- ScF3(100) at its fivefold site, ligand transfer F* + BCl3 → Cl* + BFCl2, which hands Cl to a top Sc atom (originally bonded to 5 F; already with 1 Cl in place of as many F), 1.62 nm² cell: rev-vdW-DF2//r2SCAN+rVV10 (remark: not checked against measurements) pre-reaction adsorption energy, negative for a bound state -1.07 eV, E_rxn for the most stable form of the surface found, isolated reactants to isolated products -0.12 eV
- alpha-quartz SiO2 (P3221), Ge on Si's site next to S on O's site, charge +1, spin 1/2, about C1 symmetry, nucleus: O with 2 Si at 1.62 Å, 2.88 Å from the atom with the most spin: DD-PBE0 on HSE06 geometries isotropic ¹⁷O hyperfine constant A_iso -11.7 MHz, anisotropic part b of the ¹⁷O hyperfine interaction (A∥ = a_iso + 2b) -3.70 MHz, ¹⁷O NQCC -5.36 MHz, Voronoi spin population of the atom 0.022 electrons
- Hf-site Ga near the a-HfO₂/a-InGaZn₄O₇ interface, z = 1.2 Å into a-HfO₂ (z = 0 at interface 2), bonding neighbors: 6 O: HISS (remark: one site in one model; involves a charge at which the stack's own anions bond to each other; not converged with the cell's size; the same calculation in HSE06 missed its lab check) (+1/-1) charge transition level above the a-InGaZn₄O₇ VBM 1.65 eV
- Rh (Fm-3m), cleavage through a sheet of Ni on Rh sites in the (111) plane, 4.0 Ni per nm² or 1 per 4 primitive cells of the plane, neutral cell, cut between atomic planes 2.19 Å apart: r2SCAN meta-GGA (remark: not checked against measurements; r2SCAN probably overstates the clean faces' magnetism) change in unrelaxed cleavage energy per Ni atom with respect to the pristine crystal -0.15 eV, critical cleavage stress σ_c for rigid separation 33.4 GPa, relative change in cohesive strength (peak traction) vs. the pure crystal -3.2 %
- the reaction HCOOH* + F* → HCOO* + HF* on Ru(0001) precovered with 11.8 F per nm², 1.02 nm² cell: harmonic transition-state theory on RPBE//rev-vdW-DF2 (remark: only an estimate, as no saddle converged) log10 of the forward rate coefficient in s⁻¹ per surface site at 200 °C, for unit coverages of the reactants -1.8, log10 of the forward rate coefficient in s⁻¹ per surface site at 300 °C, for unit coverages of the reactants 0.7, log10 of the forward rate coefficient in s⁻¹ per surface site at 400 °C, for unit coverages of the reactants 2.5
- Si on C's site near the interface of SiO2 on the polar faces of 4H-SiC (model 3), 3.0 Å into the 4H-SiC from interface 2, the C face, (000-1), of 4H-SiC against SiO2, at a site bonded to 4 Si: TASK (remark: one site in one model; the same calculation in HSE06 missed its lab check) defect effective U parameter centered on charge state +1 0.56 eV, defect effective U parameter centered on charge state 0 2.83 eV
- non-crystalline In–Ga–Zn oxide with [In]:[Ga]:[Zn] = 4:2:3, In atom (bonded to 5 O; to 6 O without the defect; 2.45 Å from the defect) at an O vacancy (charge +2; the missing O was bonded to 4 In; nearest metals In at 2.3 Å, In at 2.5 Å, In at 2.6 Å, Zn at 3.2 Å and In at 3.4 Å): LAK on r2SCAN geometries (remark: such values missed their lab check, which had only other elements; a learned potential made the glass) ¹¹⁵In quadrupolar coupling constant C_Q 227 MHz
- zinc-blende GaP (F-43m), interstitial Au: DD-RSH-CAM nearest-neighbour Au–P distance, charge state +1 2.34 Å, nearest-neighbour Au–P distance, charge state -1 2.28 Å
- formation of RuCl₃ and CH₃Cl from RuCl₄ and CH₃ via gas-phase abstraction: ωB97M-V//ωB97X-D3(BJ) (remark: this method missed its lab check on transition metals' reaction enthalpies; a ground state's spin is unsure) ΔH_rxn at 298 K -125.0 kJ mol⁻¹, Gibbs free energy of reaction at 100 °C and 1 bar -136.2 kJ mol⁻¹, Gibbs free energy of reaction at 200 °C and 1 bar -139.1 kJ mol⁻¹, Gibbs free energy of reaction at 300 °C and 1 bar -141.6 kJ mol⁻¹, Gibbs free energy of reaction at 400 °C and 1 bar -144.0 kJ mol⁻¹
- amorphous ZrSiO4, one Kr atom, at one cell's bottleneck, in a ring of 5 Zr, 4 Si and 9 O atoms, centred 1.84 Å from the nearest atom of the undisturbed glass, closest contact Kr to O 2.63 Å: r2SCAN+rVV10 (remark: not checked against measurements; a learned potential made the glass; bonds of the glass change) activation energy of permeability (peak of the lowest-barrier path across the glass, gas-phase reference) 2.15 eV, migration barrier from the lowest-energy site to the highest saddle point on the most favorable path through the glass 1.64 eV, ZPVE contribution to the permeation energy barrier 0.02 eV
- substitutional lanthanum on an tungsten site in a-W₂C, avg. over sites: RPBE on r2SCAN geometries (remark: not checked against measurements; a learned potential made the glass) substitution energy with bulk La and bulk W as reference states 1.16 eV
- non-crystalline In–Ga–Zn oxide with [In]:[Ga]:[Zn] = 4:1:1, In atom (neighbours O at 2.10, 2.13, 2.14 and 2.18 Å; H at 1.92 Å; nearest metal In at 3.16 Å; 1.92 Å from the defect) at an O vacancy holding one H (charge +1; as H on metal; the missing O was bonded to 3 In and 1 Zn; nearest metals In at 2.2 Å, In at 2.3 Å, Zn at 2.5 Å, In at 2.6 Å and Ga at 3.3 Å): HSE06 on r2SCAN geometries (remark: such values missed their lab check, which had only other elements; a learned potential made the glass) ¹¹⁵In quadrupolar coupling constant C_Q 306 MHz, η (EFG) 0.38
- Cu₃Sn (Pmmn, orthorhombic), D0a, b < c < a, uniaxial tension along [001], other stresses relaxed: RPBE (remark: the same calculation in r2SCAN missed its lab check) tensile σ_ideal (first true-stress peak) 4.78 GPa
- hafnium(IV) silicate (I4₁/amd, tetragonal), substitutional F impurity at the O site neighboring a substitutional La impurity at the Hf site, charge -1, spin 1/2, about Cs symmetry, nucleus: O with 1 Si at 1.64 Å and 2 Hf at 2.12 to 2.17 Å, 2.88 Å from the atom with the most spin: HSE06 hybrid DFT (remark: this charge is never the stable one) net p-electron spin within the atom's projector augmented-wave sphere 0.033 electrons
- transition state 1 in the aqueous-phase Si–N scission of the SiBN model cluster SiF₃-NHBH₂ by H₃PO₄, 3 further explicit waters, etchant at 1 mol/L, associative path; at this point: Si-O forms: B3LYP-D4/C-PCM interatomic distance r(Si-N) for the bond to the departing group 1.707 Å, magnitude of the imaginary vibrational frequency 102 cm^-1, Si-O distance (forming bond) 2.304 Å, attack angle relative to the bond to the leaving group 83 °
- bare, unpassivated (001) surface of the C54 polymorph of TiSi₂, Ta atom (bonded to 5 N) of intact adsorbed Ta(NMe2)5, at a coverage of 0.64/nm²: PBEsol ΔSCF on r2SCAN+rVV10 geometries (remark: not checked against measurements; the thin slab distorts; the surface is metastable, as it has a lower form; at best metastable, as a reacted form is lower; a charge-transfer final state, so the main line may lie higher; less sure for a transition metal in a compound) core-level Ta 4f7/2 binding-energy shift (relative to Ta bonded to 5 N in gaseous Ta(NMe2)5, after adding the adsorbate-free surface's work function) -0.58 eV
- Cp abstraction from adsorbed AlCpCl2, giving adsorbed AlCl₂ and adsorbed Cp, on Al/Co-terminated CoAl(110): r2SCAN+rVV10//rev-vdW-DF2 (remark: the same calculation in rev-vdW-DF2 missed its lab check; an adsorbate's ring lies on the surface, and has nearly left its metal; the energy of spin polarization is rev-vdW-DF2's; the slab's lower magnetic state isn't used) forward barrier E_a,fwd, referenced to the adsorbed reactant 0.75 eV
- amorphous ternary oxide containing indium and gallium in a mole ratio of 1 to 2, In atom (with a share of the trapped electrons; neighbours O at 2.09, 2.13, 2.17 and 2.32 Å; nearest metal Ga at 2.59 Å; 1.65 Å from the defect) at an O vacancy (charge 0; the missing O was bonded to 3 In and 1 Ga; nearest metals In at 1.7 Å, Ga at 2.1 Å, In at 2.3 Å, In at 2.4 Å and Ga at 3.0 Å): LAK on r2SCAN geometries (remark: such values missed their lab check, which had only other elements; a learned potential made the glass) ¹¹⁵In quadrupolar coupling constant C_Q -257 MHz, η (EFG) 0.38
- beta-Si3N4 (P63/m), Al on Si's site next to B on Si's site, charge -1, spin 1/2, about Cs symmetry, nucleus: Al with 4 N at 1.82 to 1.90 Å, part of the defect, 1.9 Å from the atom with the most spin: HSE06 hybrid DFT ²⁷Al C_Q -5.36 MHz, quadrupole asymmetry parameter 0.43, Voronoi spin population of the atom 0.000 electrons, l = 0 projected spin population in the atom's PAW sphere -0.003 electrons, net p-electron spin within the atom's projector augmented-wave sphere -0.005 electrons, d-projected spin magnetization within the atom's PAW sphere 0.003 electrons
- polar o-phase ZrO₂ (Pca21, No. 29) with anion-site fractions of 3.12% N and 3.12% H, zero stress, Zr₃₂O₆₀N₂H₂ supercell, homogeneous switching via Pbcm with O atoms crossing the cation planes: r2SCAN meta-GGA (remark: not checked against measurements) energy barrier for polarization reversal 146.2 meV per formula unit, ΔE between final and initial polarization states, E_final − E_initial, with dopants kept on their original sites 12.9 meV per formula unit, P_sp (half the switching charge along c) 66.9 μC/cm2
- 2H-tungsten(IV) selenide (P6₃/mmc, hexagonal), substitutional O impurity at the Se site neighboring a Se vacancy defect, 2H polytype, at the measured lattice, charge 0, C3v symmetry, atom: the defect's O, with 3 W as neighbours: r2SCAN meta-GGA largest wavenumber from the one-atom partial Hessian (rest of the lattice frozen) 552 cm^-1, Einstein-oscillator wavenumber ν̃_E for one atom vibrating along its second-stiffest axis in an otherwise rigid lattice 483 cm^-1, lowest principal Einstein frequency of the atom with the rest of the lattice held fixed 482 cm^-1
- amorphous SiO₂ with an amorphous Al₂O₃ overlayer, Si atom (bonded to 1 H at 1.46 Å and 3 O at 1.59 to 1.69 Å; bonded to the added H; 0.1 Å into the amorphous Al2O3 from the interface) at an O vacancy with added 2 H (charge +2; 0.4 Å into the amorphous Al2O3 from the interface) in a stack: PBEsol ΔSCF on HSE06 geometries (remark: atoms' shifts narrowly missed their lab check; one small model of the interface; includes a wider rearrangement of the stack; the frozen core made Si's shifts 12% too large in test molecules) change in the same atom's Si 2p binding energy on introducing the defect 1.11 eV, initial-state Si 2p binding energy shift relative to the same atom in the defect-free structure 1.19 eV, Si 2p chemical shift due to final-state effects, relative to the same atom in the defect-free system -0.08 eV
- 5-atom Sn cluster on the Pt(111) surface, before reaction with the surface: DFT (PBEsol) (remark: the same calculation in r2SCAN+rVV10 missed its lab check) flat-lying to heaped or upright conversion energy 2.20 eV
- monoclinic zirconium oxide, substitutional Si impurity at the Zr site, charge -1, C1 symmetry, local vibrational mode: the 2nd highest of 2, mainly a stretch of O-Si: r2SCAN meta-GGA (remark: may lie within the host's longitudinal optical band) fraction of the mode's kinetic energy on one O atom 1.66 Å from the defect Si atom 0.65, proportion of the vibrational mode's kinetic energy localised on the silicon of the defect 0.22